- Cl6 Pb1 Si1 [C2]: PET-OMAD-S+D3(BJ) (machine-learned potential) cell volume per atom 28.0 Å³ per atom